Computed values

Task: estimate the r2SCAN+rVV10 result for alpha-GeSe in Pnma.
Answer: E_above_hull 29 meV/atom, E_coh 3.59 eV/atom and D_calc 5.32 g/cm^3
Measurements on it find a cohesive energy of 642 kJ/mol (heats of formation) and a density of 5.6 g/cm³.

Q: What does r2SCAN give for a (100) slab of LaPt2Sn2 in No. 11 (terminated by Sn over PtSn)?
A: The azimuthally averaged tensile surface stress is 2.1 N/m.

Q: What does r2SCAN give for the interchange of one Hf atom and one Sr atom in Sr6HfO8 in No. 225 (charge: 0)?
A: The defect formation energy E_form of a closely spaced antisite pair is 2.45 eV.

Task: estimate the r2SCAN with HSE06 band edges result for a Ge-site vacancy in chalcopyrite BeGeAs2 (at the allowed chemical potentials that minimize its formation energy) (remark: further charges may be stable).
Answer: defect formation enthalpy with the Fermi energy at midgap 1.97 eV